DFT results

DFT (PBEsol) gives the (11-20) surface of GeSiC in P3m1 (10.0 Å film) a calculated smallest direct gap of 0.203 eV.
DFT (PBE) predicts that the (100) face of monoclinic Mg4Zn3O7 in C2/m (9.5 Å thick) has an ionization energy of 4.40 eV.
DFT-LDA gives tetragonal AuNiSn in I4/mmm a density of states within about 0.2 eV of the Fermi level of 0.674 states/eV per atom.
HSE06 hybrid DFT gives trigonal Cd2HgS2Te in P3m1 a calculated widest gap near the Fermi level of 0.219 eV and a calculated gap between filled and empty levels of 0.219 eV.
r2SCAN meta-GGA predicts that S substituting for Se in 2H-WSe2 in P63/mmc (1 in 16) has a calculated widest gap near the Fermi level of 0.981 eV and a calculated gap between filled and empty levels of 0.981 eV. Experiment gives undoped WSe2 (layer-type, P63/mmc) a band gap of 1.2 eV.
HSE06@PBE gives the (001) face of alpha-PbO2-type tin dioxide in Pbcn (7.9 Å thick) an electron affinity of 6.42 eV. Experimentally, SnO2 (P42/mnm) has an electron affinity of 4.9 eV.
vdW-DF-cx predicts that tetragonal Ba2SrCaTi4O12 in I4/mmm (remark: doubtful) has a hole mass (harmonic mean over directions) of 1.116 m_e.
DFT (PBE) gives the (100) surface of LuNi2B2C in I4/mmm (5.1 Å film) a work function of 4.10 eV.
DFT (PBE) predicts that the (100) face of orthorhombic NbWMo in Fmm2 (4.8 Å thick) has a work function of 3.45 eV.
PET-OMAD-S (machine-learned potential) gives the neutral Te vacancy in a sheet of HfSeTe (relative to the pure elements, supercell of 48 atoms) a formation energy of 2.03 eV.
DFT (PBEsol) predicts that rhombohedral PtCoOSe in R3m has a formation energy of -0.34 eV per atom.
PET-MAD-S 1.6 (machine-learned potential) predicts that the (001) face of tetragonal tungsten disilicide in I4/mmm (3.9 Å thick) has a surface energy of 2.08 J/m².